Computed values

| crystal | system | functional | remark | polarization reversal barrier [meV per formula unit] |
|---|---|---|---|---|
| polar orthorhombic (Pca21) Hf0.5Zr0.5O2 with Y on 6.25% of the cation sites and F on 3.12% of the anion sites | stress-free, one quasi-random Hf15Zr15Y2O62F2 cell, uniform polarization reversal with oxygen crossing the cation planes, through Pbcm | HSE06 on r²SCAN+rVV10 geometries | not checked against measurements | 172.1 |